Rb2NaLiTe2 [P-4m2] was studied in SCAN (remark: doubtful), where its m_h* (harmonic average over directions) equals 0.973 m_e.
orthorhombic CaO4Cl2 [Ccce] was studied in HISS (remark: doubtful), where its m_h* (harmonic average over directions) equals 3.221 m_e.
orthorhombic Rb2Au2SeTe [Amm2] was studied in HSEsol, where its m_h* (harmonic average over directions) equals 0.742 m_e.
monoclinic SiGe3C4 [Cm] was studied in GFN1-xTB (tight binding), where its m_h* (harmonic average over directions) equals 0.818 m_e.
monoclinic Ba2Sr2N2FBr [P2/m] was studied in r²SCAN (remark: doubtful), where its m_h* (harmonic average over directions) equals 2.310 m_e.
orthorhombic Ba4TeSeH4 [Cmmm] was studied in GLLB-SC (remark: doubtful), where its m_h* (harmonic average over directions) equals 1.777 m_e.
Within r²SCAN, monoclinic RhNbO4 [P2/c] is found to have a m_h* (harmonic average over directions) of 1.526 m_e.
Ba3MoO6 [C2/m] was studied in r²SCAN, where its m_h* (harmonic average over directions) equals 1.863 m_e.
Within SG4, tetragonal BaSrSO [I-4m2] (remark: doubtful) is found to have a m_h* (harmonic average over directions) of 0.700 m_e.
monoclinic BaNb2O6 (barium metaniobate) [C2/m] was studied in GGA-PBEsol (remark: doubtful), where its m_h* (harmonic average over directions) equals 1.331 m_e.
A two-dimensional structure of orthorhombic Hf2SSe3 [Pmn21] (2 layers) was studied in mTASK, where its m_h* (harmonic average over directions) equals 0.235 m_e.
Within vdW-DF-C09, rhombohedral Mg3ZnGe2O8 [R-3m] (remark: doubtful) is found to have a m_h* (harmonic average over directions) of 1.391 m_e.
Within r²SCAN, monoclinic BaCa3Pd2O6 [C2] is found to have a m_h* (harmonic average over directions) of 1.746 m_e.
rhombohedral AgCuF6 [R-3] was studied in r²SCAN (remark: doubtful), where its m_h* (harmonic average over directions) equals 1.362 m_e.
Li4SnO4 [Cmcm] was studied in GGA-PBEsol, where its m_h* (harmonic average over directions) equals 1.457 m_e, its Hill shear modulus equals 42.08 GPa, its polycrystalline Young's modulus (Hill) equals 107.0 GPa, its highest Gamma-point phonon wavenumber of the calculated cell equals 677.9 cm-1, its Poisson's ratio from the Hill-averaged bulk and shear moduli equals 0.271 and its isotropic aggregate V_P equals 6.020 km/s.
triclinic Mg3ZnCd2S4Se2 [P1] was studied in r²SCAN, where its m_h* (harmonic average over directions) equals 0.589 m_e, its median of the energy distribution of optical transitions equals 6.657 eV and its alloy formation enthalpy from the Cmc21 parent compounds Mg2CdS2Se and Zn2CdS2Se equals 3.648 meV atom⁻¹.
Within r²SCAN, triclinic BiSb7O12 [P1] is found to have a m_h* (harmonic average over directions) of 1.254 m_e.
monoclinic Nb2VO6 [C2/m] was studied in r²SCAN (remark: doubtful), where its m_h* (harmonic average over directions) equals 5.368 m_e.
tetragonal CdSnWO6 [P42nm] was studied in HISS (remark: doubtful), where its m_h* (harmonic average over directions) equals 1.951 m_e.
monoclinic GaAl3AsP2Bi [Cm] was studied in HISS, where its m_h* (harmonic average over directions) equals 0.228 m_e, its Hill shear modulus equals 46.04 GPa, its polycrystalline Young's modulus (Hill) equals 115.2 GPa, its highest Gamma-point phonon wavenumber of the calculated cell equals 412.0 cm-1, its Poisson's ratio from the Hill-averaged bulk and shear moduli equals 0.251 and its isotropic aggregate V_P equals 5.591 km/s.
triclinic MgAlGaS2Se2 [P1] was studied in GGA-PBEsol, where its m_h* (harmonic average over directions) equals 1.201 m_e and its alloy formation enthalpy from the P1 parent compounds MgGa2S2Se2 and MgAl2S2Se2 equals 0.632 meV atom⁻¹.
Within vdW-DF-C09, Te2Se [R3m] (remark: doubtful) is found to have a m_h* (harmonic average over directions) of 0.350 m_e.
Within rVV10, a two-dimensional structure of monoclinic YGaI4 [C2/m] (2 layers) is found to have a m_h* (harmonic average over directions) of 0.563 m_e.
Within r²SCAN, monoclinic BaPdSeS [P21/m] (remark: doubtful) is found to have a m_h* (harmonic average over directions) of 1.552 m_e.
tetragonal Zr2Ni2GaSb [I-42d] was studied in GGA-PBEsol (remark: doubtful), where its m_h* (harmonic average over directions) equals 0.730 m_e.
orthorhombic Rb2PdCl3I [Amm2] was studied in rMGGAC (remark: doubtful), where its m_h* (harmonic average over directions) equals 2.479 m_e.
A sheet of Th2S2SeH2 [R-3m] (3 layers) was studied in TASK (remark: doubtful), where its m_h* (harmonic average over directions) equals 1.021 m_e.
monoclinic Sn2InSbTe5 [P21] was studied in r2SCAN+rVV10 (remark: doubtful: the k-points may have missed a band edge, or a crossing of bands), where its m_h* (harmonic average over directions) equals 0.418 m_e.
Within DFT-LDA, triclinic K2In2I5Br [P1] (remark: doubtful) is found to have a m_h* (harmonic average over directions) of 0.825 m_e.
Within HSE, monoclinic ScGaSi2O7 [C2] is found to have a m_h* (harmonic average over directions) of 2.080 m_e.
Within r2SCAN+D3(BJ), rhombohedral AlGaPbBr6 [R3] is found to have a m_h* (harmonic average over directions) of 1.183 m_e, a Hill shear modulus of 4.70 GPa, a polycrystalline Young's modulus (Hill) of 12.06 GPa, a c11 of 20.18 GPa, a c12 of 6.45 GPa and a c13 of 3.28 GPa.
Within HSE06+D3, monoclinic LiTlCl4 [C2/m] (remark: doubtful) is found to have a m_h* (harmonic average over directions) of 1.508 m_e.